First-principles data

| formula | space group | system | theory | remark | result |
|---|---|---|---|---|---|
| α-Al2O3 | R-3c | O-site F paired with a missing O atom, charge 0, spin 1/2, about C1 symmetry, nucleus: Al with 4 O at 1.84 to 1.97 Å and 1 F at 2.07 Å, 2.62 Å from the atom with the most spin | r²SCAN on HSE06 geometries | the sign means little, as η is near 1 | ²⁷Al nuclear quadrupole coupling constant (NQCC) -11.3 MHz |
| wurtzite AlN | P63mc | Al on N's site, charge -1, spin 1/2, about Cs symmetry, nucleus: Al with 3 N at 1.87 to 1.91 Å and 1 Al at 2.27 Å, 2.27 Å from the atom with the most spin, mean of 2 alike | DFT-HSE06 | - | ²⁷Al nuclear quadrupole coupling constant (NQCC) 2.66 MHz; EFG asymmetry parameter η 0.85; atomic spin population (Voronoi partitioning) 0.158 electrons; s-orbital spin population in the atom's PAW sphere 0.025 electrons; p contribution to the site's PAW-sphere spin magnetisation 0.052 electrons; d-orbital spin population in the atom's PAW sphere 0.011 electrons |